Within PET-OMAD-S (machine-learned potential), cubic Mg6Tl2N [No. 225] is found to have a polycrystalline shear modulus in the Voigt-Reuss-Hill approximation of 23.17 GPa, an isotropic Young's modulus in the Voigt–Reuss–Hill (VRH) scheme of 60.21 GPa, an elastic constant C11 of 72.27 GPa, an elastic constant C12 of 38.89 GPa, an elastic constant C44 of 28.86 GPa and a νH of 0.299.
Within PET-OMAD-S (machine-learned potential), monoclinic Hg2Sn2Bi3As [No. 5] is found to have a polycrystalline shear modulus in the Voigt-Reuss-Hill approximation of 9.54 GPa, an isotropic Young's modulus in the Voigt–Reuss–Hill (VRH) scheme of 25.51 GPa, a highest Γ-point phonon frequency of the simulation cell of 201.1 cm^-1, a νH of 0.337, a longitudinal sound speed in the polycrystalline material of 2.146 km/s and a transverse wave speed cT in a polycrystalline solid of 1.065 km/s.